RhPtCuIn (space group F-43m)
functional: r2SCAN
rhodium 4d density of states at the Fermi energy per eV per rhodium atom: 0.45
platinum 5d density of states at the Fermi energy per eV per platinum atom: 0.17
copper 3d density of states at the Fermi energy per eV per copper atom: 0.14
indium 5s density of states at the Fermi energy per eV per indium atom: 0.027
indium 5p density of states at the Fermi energy per eV per indium atom: 0.12

Pt6Ni2W (space group C2/m)
functional: r2SCAN
mean Bader atomic volume of tungsten: 12.5 Å³
mean Bader atomic volume of nickel: 10.3 Å³
mean Bader atomic volume of platinum: 15.9 Å³

Sm2CN3Cl (space group Cmmm)
functional: r2SCAN
electron occupation of the 3p subshell per chlorine atom: 5.5
DOS-weighted average of E − E_VBM over occupied Cl 3p states: -4.11 eV

MoWV (space group I4mm)
functional: r2SCAN
calculated energy band gap: 0.00 eV

Ga2Ag4MgSr (space group R-3m)
functional: r2SCAN
closest Mg–Ag contact distance: 2.63 angstrom
closest Ag–Ga contact distance: 2.66 angstrom
closest Sr–Ag contact distance: 3.29 angstrom

Mn2Sb3O5I3 (space group P-1)
functional: r2SCAN+U+rVV10
n-type DOS effective mass: 2.0 m₀
effective density of states in the conduction band at 300 K: 6.8e+19 cm^-3
energy separation to the next conduction band of the same spin: 0.15 eV
hole eff. mass: 4.8 m₀
hole density-of-states effective mass: 4.8 m₀
effective density of states in the valence band at 300 K: 2.6e+20 cm^-3

K3Rb2CsCl6 (space group C2/m)
functional: HSE06
calculated energy band gap: 6.38 eV

Gd4CeN5 (space group I4/m)
functional: r2SCAN
magnetization M: 2.86 Bohr magnetons per atom

Co7La3C2 (space group R-3m)
functional: r2SCAN
closest Co–C contact distance: 1.95 angstrom
shortest Co–Co distance: 2.49 angstrom
closest La–Co contact distance: 2.88 angstrom

Ga3Co2Y3 (space group Cmcm)
functional: r2SCAN
Co-site V_zz: 2.71 ×10²¹ V/m²
Co-site field-gradient asymmetry parameter: 0.83
Co quadrupolar coupling constant C_Q (absolute value): 27.5 MHz
highest nuclear quadrupole resonance frequency of cobalt: 5.46 MHz

InHoPbBr6 (space group P-31c)
functional: HSE06
remark: 4f levels left out
calculated smallest direct band-gap energy E_g,dir: 3.78 eV

gadolinium aluminum garnet (Gd3Al5O12) (space group Ia-3d)
functional: HSE06
calculated energy band gap: 5.99 eV
lab value: optical gap = 5.87 eV (garnet, UV/vis absorption)

TlPd6Ti (space group P4/mmm)
functional: r2SCAN
interband part of Im ε(ω) at a photon energy of 0.5 eV: 28
interband part of Im ε(ω) at a photon energy of 0.75 eV: 31
interband part of Im ε(ω) at a photon energy of 1 eV: 39
interband part of Im ε(ω) at a photon energy of 1.25 eV: 46
interband part of Im ε(ω) at a photon energy of 1.5 eV: 40
interband part of Im ε(ω) at a photon energy of 2 eV: 41

thiospinel CoNi2S4
functional: r2SCAN
stiffness matrix element C11: 139 GPa
stiffness matrix element C12: 62.3 GPa
stiffness matrix element C44: 49.3 GPa

V2TaB4 (space group Immm)
functional: r2SCAN
K_0: 299 GPa

SnTaP3O12 (space group R3c)
functional: HSE06
calculated energy band gap: 5.56 eV